| Crystal | Symmetry | Method | Result |
|---|---|---|---|
| Ni2ZrO5 | Pnnm | r²SCAN+U | theoretical density 6.22 g cm⁻³; formation energy ΔE_cp relative to the most competing phases 162 meV atom⁻¹ |
| NbV2O6 | Cc | r²SCAN+U | volume 11.9 Å3/atom |